First-principles data

- tetragonal Ba<sub>2</sub>AgZn<sub>4</sub>Ge<sub>3</sub> (space group #115), neutral Ag monovacancy (VAg), supercell of 40 atoms: DFT (r2SCAN) mean outward shift of the defect site's first shell of neighbours -0.088 Å, largest shift of a host atom 0.104 Å
- monoclinic La<sub>3</sub>Rh<sub>4</sub>Ga<sub>2</sub> (space group #12), neutral Rh monovacancy (VRh) (next to 3 Ga, 4 La and 3 Rh), supercell of 27 atoms: DFT (r2SCAN) mean outward shift of the defect site's first shell of neighbours -0.014 Å, largest shift of a host atom 0.194 Å
- trigonal Ru<sub>2</sub>RhAl<sub>3</sub> (space group #164), neutral Rh monovacancy (VRh), supercell of 36 atoms: DFT (r2SCAN) mean outward shift of the defect site's first shell of neighbours 0.023 Å, largest shift of a host atom 0.034 Å
- orthorhombic CaFe<sub>2</sub>Al<sub>3</sub> (space group #63), neutral Fe monovacancy (VFe), supercell of 24 atoms: DFT (r2SCAN) mean outward shift of the defect site's first shell of neighbours 0.001 Å, largest shift of a host atom 0.126 Å
- Ba2ScP2 (space group C2/c), neutral Ba vacancy, 30-atom cell: DFT (r2SCAN) mean outward shift of the defect site's first shell of neighbours 0.045 Å, largest shift of a host atom 0.444 Å
- tetragonal TiNb<sub>2</sub>Sb (space group #131), neutral Sb-on-Ti antisite (SbTi), supercell of 32 atoms: DFT (r2SCAN) mean outward shift of the defect site's first shell of neighbours 0.061 Å, largest shift of a host atom 0.194 Å
- Nb2Mn3Ge (space group R-3m), neutral Ge-on-Nb antisite, 24-atom cell: DFT (r2SCAN) mean outward shift of the defect site's first shell of neighbours -0.004 Å, largest shift of a host atom 0.180 Å
- cubic RbMgBO<sub>3</sub> (space group #198), neutral Rb monovacancy (VRb), supercell of 24 atoms: DFT (r2SCAN) mean outward shift of the defect site's first shell of neighbours 0.058 Å, largest shift of a host atom 0.193 Å
- trigonal In<sub>3</sub>GaAl<sub>4</sub>N<sub>8</sub> (space group #156), neutral Al monovacancy (VAl) (site 2 of 4), supercell of 48 atoms: DFT (r2SCAN) mean outward shift of the defect site's first shell of neighbours 0.352 Å, largest shift of a host atom 0.394 Å
- Mo3SnS5Se3 (space group P3m1), neutral S vacancy (site 4 of 5), 36-atom cell: r2SCAN+D3(BJ) (remark: doubtful: the cells may differ in a second way, such as a distortion that only some of them made, so their differences needn't come from the stated change) mean outward shift of the defect site's first shell of neighbours -0.053 Å, largest shift of a host atom 1.830 Å
- rhombohedral Ti<sub>3</sub>TaWC<sub>5</sub> (space group #160), neutral Ta monovacancy (VTa), supercell of 40 atoms: DFT (r2SCAN) (remark: doubtful: the cell's symmetry or starting geometry may have kept it from a lower structure) mean outward shift of the defect site's first shell of neighbours 0.056 Å, largest shift of a host atom 0.077 Å
- tetragonal ScPt<sub>12</sub>Sn<sub>3</sub> (space group #123), neutral Pt monovacancy (VPt) (site 1 of 5), supercell of 32 atoms: DFT (r2SCAN) mean outward shift of the defect site's first shell of neighbours -0.020 Å, largest shift of a host atom 0.038 Å
- monoclinic Pb<sub>7</sub>S<sub>3</sub>Se<sub>3</sub>Te (space group #8), neutral Se monovacancy (VSe) (site 2 of 3), supercell of 42 atoms: hybrid DFT (HSE06) mean outward shift of the defect site's first shell of neighbours -0.120 Å, largest shift of a host atom 0.368 Å
- orthorhombic Y<sub>5</sub>Ga<sub>2</sub>Sn (space group #69), neutral Y monovacancy (VY) (14-fold site), supercell of 32 atoms: DFT (r2SCAN) mean outward shift of the defect site's first shell of neighbours -0.029 Å, largest shift of a host atom 0.166 Å
- Cu2ZnSnSe2Te2 (space group Fmm2), neutral Zn-on-Cu antisite, 32-atom cell: DFT (r2SCAN) mean outward shift of the defect site's first shell of neighbours 0.060 Å, largest shift of a host atom 0.081 Å
- orthorhombic Ru<sub>3</sub>CuAl<sub>4</sub> (space group #47), neutral Al-on-Ru antisite (AlRu) (8-fold site), supercell of 32 atoms: DFT (r2SCAN) mean outward shift of the defect site's first shell of neighbours 0.123 Å, largest shift of a host atom 0.134 Å
- rhombohedral Au<sub>2</sub>CuZn<sub>4</sub> (space group #166), neutral Cu-on-Zn antisite (CuZn) (13-fold site), supercell of 28 atoms: DFT (r2SCAN) mean outward shift of the defect site's first shell of neighbours -0.017 Å, largest shift of a host atom 0.040 Å
- triclinic Ga<sub>5</sub>Al<sub>3</sub>As<sub>8</sub> (space group #1), neutral As-on-Ga antisite (AsGa) (site 1 of 5), supercell of 32 atoms: DFT (r2SCAN) mean outward shift of the defect site's first shell of neighbours 0.126 Å, largest shift of a host atom 0.149 Å
- rhombohedral MnNiF<sub>6</sub> (space group #148), neutral Mn-on-Ni antisite (MnNi), supercell of 32 atoms: DFT (r2SCAN) mean outward shift of the defect site's first shell of neighbours -0.009 Å, largest shift of a host atom 0.034 Å
- Zr4InSiC2 (space group P-6m2), neutral Zr vacancy (site 2 of 2), 32-atom cell: DFT (r2SCAN) mean outward shift of the defect site's first shell of neighbours 0.152 Å, largest shift of a host atom 0.167 Å
- CaYSc2Se4 (space group P2/m), neutral Se vacancy (next to 1 Ca, 3 Sc and 2 Y), 32-atom cell: DFT (r2SCAN) mean outward shift of the defect site's first shell of neighbours -0.001 Å, largest shift of a host atom 0.075 Å
- cubic AgAuSn (space group #216), neutral Sn-on-Ag antisite (SnAg), supercell of 24 atoms: DFT (r2SCAN) mean outward shift of the defect site's first shell of neighbours -0.028 Å, largest shift of a host atom 0.087 Å
- orthorhombic Mn<sub>3</sub>Si (trimanganese silicide) (space group #59), neutral Mn-on-Si antisite (MnSi), supercell of 32 atoms: DFT (r2SCAN) (remark: doubtful: the cell may not be fully relaxed) mean outward shift of the defect site's first shell of neighbours 0.023 Å, largest shift of a host atom 0.053 Å
- Nb3N2 (space group R-3c), neutral Nb vacancy, 40-atom cell: DFT (r2SCAN) mean outward shift of the defect site's first shell of neighbours 0.027 Å, largest shift of a host atom 0.079 Å
- Rb2MgFeH6 (space group P-3m1), neutral H vacancy, 60-atom cell: hybrid DFT (HSE06) mean outward shift of the defect site's first shell of neighbours 0.146 Å, largest shift of a host atom 0.258 Å
- tetragonal Cs<sub>2</sub>Sr<sub>2</sub>AsSb (space group #99), neutral Cs-on-Sr antisite (CsSr), supercell of 24 atoms: DFT (r2SCAN) mean outward shift of the defect site's first shell of neighbours 0.238 Å, largest shift of a host atom 0.378 Å
- trigonal NbMoCo<sub>8</sub>Al<sub>2</sub> (space group #156), neutral Al monovacancy (VAl) (next to 3 Al, 12 Co and 1 Nb), supercell of 36 atoms: DFT (r2SCAN) mean outward shift of the defect site's first shell of neighbours -0.020 Å, largest shift of a host atom 0.171 Å
- Hf3Zr3VBi2 (space group P31m), neutral Zr-on-Bi antisite, 27-atom cell: DFT (r2SCAN) mean outward shift of the defect site's first shell of neighbours -0.041 Å, largest shift of a host atom 0.198 Å
- trigonal Hf<sub>3</sub>TaAl<sub>2</sub>C<sub>2</sub> (space group #156), neutral Hf monovacancy (VHf) (site 1 of 3), supercell of 32 atoms: DFT (r2SCAN) mean outward shift of the defect site's first shell of neighbours 0.090 Å, largest shift of a host atom 0.090 Å
- tetragonal Rb<sub>2</sub>ZrBr<sub>6</sub> (space group #87), neutral Br monovacancy (VBr) (5-fold site), supercell of 36 atoms: DFT (r2SCAN) mean outward shift of the defect site's first shell of neighbours 0.269 Å, largest shift of a host atom 0.344 Å
- cubic Pa<sub>3</sub>P<sub>4</sub> (space group #220), neutral Pa monovacancy (VPa), supercell of 28 atoms: DFT (r2SCAN) mean outward shift of the defect site's first shell of neighbours 0.075 Å, largest shift of a host atom 0.149 Å
- cubic Fe<sub>5</sub>Al<sub>3</sub> (space group #229), neutral Fe monovacancy (VFe) (next to 8 Fe), supercell of 32 atoms: DFT (r2SCAN) mean outward shift of the defect site's first shell of neighbours -0.261 Å, largest shift of a host atom 0.261 Å